DFT results

crystal; space group; case; theory; remark; result; experiment
ZrSnS3Se; Imm2, orthorhombic; neutral S-on-Se antisite, 24 atoms per supercell, pure elements as reference; DFT (r2SCAN); -; ΔE_f -0.31 eV; -
IrAl2; Cmcm; (001) surface, 17.8 Å film; DFT (r2SCAN); -; specific surface energy 1.83 J/m^2; -
AgSn (100) surface; I4/m, tetragonal; 5.3 Å thick; DFT (LDA); -; workfunction 4.66 eV; -
AgBrCl; Cm, monoclinic; two-dimensional crystal, 1-layer; DFT (r2SCAN); doubtful: it includes the strain energy of another functional's geometry; E_f -0.44 eV per atom; -
Cd4S2TeSe; I-4, tetragonal; -; DFT (r2SCAN); -; E_f -0.71 eV per atom; -
Sc6IrSb2 (10-10) surface; P-62m, hexagonal; 6.6 Å thick; DFT-PBEsol; -; workfunction 3.32 eV; -
Al5Se8; F-43m; -; DFT (r2SCAN); -; volume 21.9 Å3/atom; -
BaSn2O3; Imma, orthorhombic; -; DFT-PBEsol; -; E_f -1.88 eV per atom; -
Ba2HfO4; I4/mmm, tetragonal; -; SevenNet-l3i5 (machine-learned potential); -; volume 17.1 Å3/atom; -
Cd5S2Se3; I-4m2; neutral Cd interstitial, 30-atom cell; optB88-vdW; -; calculated occupied-unoccupied gap 0.000 eV; -
Al2BAs3 (010) surface; Imm2, orthorhombic; 11.4 Å thick; DFT (r2SCAN); -; CBM depth below vacuum 3.97 eV; -
Li3SrTa4O12; Im-3; Au substituting for Li, 1 in 6; r²SCAN+D3(BJ)-ATM; -; substitutional energy 5.49 eV; -
ZrSSe; P3m1, trigonal; As at the Se position (site 4 of 4), with 25% arsenic; mBEEF; doubtful; "total spin moment m_s of the cell 0.094 Bohr magnetons; maximum local spin moment 0.042 Bohr magnetons"; -
Pd8Zn2As; Immm; (001) surface, 13.2 Å film; r²SCAN+SOC; -; mean density of states in a window of roughly ±0.2 eV centred on E_F 0.412 states/eV per atom; -
In3GaS4; Cm; -; r²SCAN+D3(BJ); -; effective mass of electrons 0.19 m0; -
RuIrCu (101) surface; P4/nmm, tetragonal; 10.4 Å thick; DFT-PBEsol; -; workfunction 4.81 eV; -
FeIrO4; I41md, tetragonal; Mn at the Fe position, 1 of 4 replaced; DFT (r2SCAN); -; "spin polarization around the Fermi energy 10.25 %; maximum local spin moment 3.780 Bohr magnetons"; -
TaCo4Ag; F-43m, cubic; neutral Ag-on-Co antisite, 24 atoms per supercell; DFT-PBEsol; -; "mean radial displacement of the defect's first coordination shell (positive outward) 0.089 angstrom; displacement d_max of the most displaced host atom 0.126 angstrom"; -
Mn6Al11Tl; P-1, triclinic; two solute atoms far from each other; HSE03; not the ground state; "mean density of states in a window of roughly ±0.4 eV centred on E_F 0.431 states/eV per atom; spin polarization around the Fermi energy -25.40 %; total spin moment m_s of the cell 38.06 Bohr magnetons; maximum local spin moment 3.714 Bohr magnetons"; -
NaCl-type scandium monosulfide; -; Nb at the Sc position, 1 of 16 replaced; DFT (r2SCAN); -; mean density of states in a window of roughly ±0.4 eV centred on E_F 0.563 states/eV per atom; -
As3Se2; C2/m, monoclinic; -; rev-vdW-DF2; -; volume 22.2 Å3/atom; -
Pb4SnSe3TeS; Pm, monoclinic; -; MN15; doubtful: it includes the strain energy of another functional's geometry; Pb4SnSe3Te2–Pb4SnSe3S2 mixing energy (R3m endmembers as reference) 15.33 meV/atom; -
CuClI; P-1, triclinic; -; r²SCAN+D4+SOC; -; mean density of states in a window of roughly ±0.2 eV centred on E_F 0.571 states/eV per atom; -
AsP3; -; Pb substituting for As in a sheet, 1 in 12; DFT-PBEsol; doubtful; substitutional energy 1.05 eV; -
MnFeCoNi; P3m1, trigonal; -; DFT (r2SCAN); -; total magnetic moment per atom 2.19 μB/atom; MnFeCoNi (fcc, Fm-3m): saturation moment per atom 0.19 μB (as-cast, not at 0 K)
MgCu2SiS2Se2; Fmm2, orthorhombic; -; r²SCAN+SOC; doubtful: it includes the strain energy of another functional's geometry; E_f -0.74 eV per atom; -
HgZn4SeTe4; R3m, rhombohedral; -; HISS; -; calculated band gap 1.11 eV; -
Pb2CdO2I2; C2/m; -; rVV10; -; E_f -1.18 eV per atom; -
Ba2MgAu; R3m; Pb substituting for Mg, 1 in 7; PET-OMAD-S (machine-learned potential); -; substitutional energy -0.59 eV; -
KFeMo2O8; P-3m1; neutral K interstitial, 36-atom cell, from the pure elements; r²SCAN+rVV10; -; ΔE_f -2.59 eV; -
Cr2TiZr2N5; R3m, rhombohedral; neutral Zr-site vacancy (site 1 of 2), 40 atoms per supercell, pure elements as reference; MACE-MPA-0 (machine-learned potential); not the ground state; ΔE_f 2.68 eV; -
Cs4PbGe3Sb4; Cm, monoclinic; -; DFT-PBEsol; -; CsGeSb–CsPbSb mixing energy (P63mc endmembers as reference) 13.32 meV/atom; -